Calculated properties

WMo3S8 (space group P-6m2), neutral S-site vacancy (site 4 of 4), calculated in a cell of 48 atoms | r2SCAN+D3(BJ) | average displacement of first-nearest-neighbor atoms away from the defect site -0.029 Å | maximum displacement of a host atom from its unrelaxed position 0.041 Å
KCu2BiCl6 (space group P-1), neutral Cu vacancy, 30-atom cell | r2SCAN | average displacement of first-nearest-neighbor atoms away from the defect site -0.020 Å | maximum displacement of a host atom from its unrelaxed position 0.761 Å
Mg2CdZn4O7 (space group R3m), neutral Zn-site vacancy (site 3 of 4), calculated in a cell of 42 atoms | r2SCAN | average displacement of first-nearest-neighbor atoms away from the defect site 0.238 Å | maximum displacement of a host atom from its unrelaxed position 0.258 Å
IrO3 (space group R-3c), neutral Ir vacancy, 32-atom cell | r2SCAN | average displacement of first-nearest-neighbor atoms away from the defect site 0.127 Å | maximum displacement of a host atom from its unrelaxed position 0.170 Å
Hg2ZnSTe2 (space group Cm), neutral S vacancy (next to 1 Hg and 3 Zn), 36-atom cell | PBEsol | average displacement of first-nearest-neighbor atoms away from the defect site 0.140 Å | maximum displacement of a host atom from its unrelaxed position 1.655 Å
Li4CdP2 (space group R-3m), neutral Li-site vacancy (6-fold site), calculated in a cell of 28 atoms | PBEsol | average displacement of first-nearest-neighbor atoms away from the defect site -0.079 Å | maximum displacement of a host atom from its unrelaxed position 0.250 Å
Fe3PtNi4 (space group Pmmm), neutral Pt-site vacancy, calculated in a cell of 32 atoms | r2SCAN | average displacement of first-nearest-neighbor atoms away from the defect site -0.053 Å | maximum displacement of a host atom from its unrelaxed position 0.123 Å
Hf3TiSe4Te4 (space group P3m1), neutral Te-site vacancy (site 1 of 4), calculated in a cell of 36 atoms | r2SCAN+D3(BJ) | average displacement of first-nearest-neighbor atoms away from the defect site 0.307 Å | maximum displacement of a host atom from its unrelaxed position 0.373 Å
In2TeSe (space group R-3m), neutral Se on the In site, calculated in a cell of 28 atoms | r2SCAN | average displacement of first-nearest-neighbor atoms away from the defect site 0.108 Å | maximum displacement of a host atom from its unrelaxed position 0.205 Å
InGa3P3Sb (space group Pmm2), neutral Sb on the In site, calculated in a cell of 32 atoms | r2SCAN | average displacement of first-nearest-neighbor atoms away from the defect site 0.084 Å | maximum displacement of a host atom from its unrelaxed position 0.288 Å
Zr3MoSi2 (space group Pmc21), neutral Si vacancy (9-fold site), 24-atom cell | r2SCAN | average displacement of first-nearest-neighbor atoms away from the defect site -0.029 Å | maximum displacement of a host atom from its unrelaxed position 0.375 Å
Ir7Pt (space group Fm-3m), neutral Ir-site vacancy (next to 10 Ir and 2 Pt), calculated in a cell of 32 atoms | r2SCAN | average displacement of first-nearest-neighbor atoms away from the defect site -0.019 Å | maximum displacement of a host atom from its unrelaxed position 0.102 Å